We ran RPBE//PBE0-D3(BJ) on the gas-phase reaction BH2Br → BBr + H2 (remark: the same calculation in ωB97M-V missed its lab check on main-group barriers) and found that its ΔH‡_298 (single step) is 346.7 kJ/mol.

When the reaction [C5H13O2Si]* + Ru(tmm)(CO)3 → [C5H13O2Si]Ru(tmm)(CO)2* + CO (Ru(tmm)(CO)3 = tricarbonyl(trimethylenemethane)ruthenium) at a full inhibitor layer of trimethoxy(propyl)silane (bound by Si(nPr)(OMe)3 + H* → SiC5H13O2* + CH4O; 1.6 per nm²) on a-Ta₂O₅ (4.7 OH/nm²) (supercell area of 1.27 nm²) is calculated with HSE06-D3(BJ)//r2SCAN+rVV10 (remark: not checked against measurements; one patch of a glass that a learned potential made; the slab has a lower form), the E(adsorbed products) − E(separated reactants) is 0.90 eV and the ΔE, separated reactants → separated products is 1.08 eV.